DFT results

## PdSbSr (P-6m2, hexagonal), +3% uniaxial strain along [1-100]
HSE06 results
DOS near EF (about ±0.2 eV): 0.471 states/eV per atom
mean Fermi velocity ⟨vF⟩: 6.303 10⁵ m/s
strain energy per atom: 2.753 meV atom⁻¹
uniaxial stress (tension positive): 1.202 GPa

## Ag2LaSe6Sr2Y (Cm, monoclinic)
AM05 results
remark: doubtful: it includes the strain energy of another functional's geometry
E_f: -1.58 eV atom⁻¹

## NbO6SnTa (Cm, monoclinic), -0.5% biaxial strain in the (001) plane
r2SCAN results
strain energy per atom: 0.415 meV atom⁻¹
half-trace of the in-plane stress tensor (compression negative): -0.902 GPa

## Ba4PSn (P4/mmm, tetragonal)
PET-MAD-S 1.6 (machine-learned potential) results
GH: 9.10 GPa
isotropic Young's modulus in the Voigt–Reuss–Hill (VRH) scheme: 24.47 GPa
second-order elastic constant C11: 39.00 GPa
second-order elastic constant C12: 24.20 GPa
second-order elastic constant C13: 15.01 GPa
second-order elastic constant C33: 50.36 GPa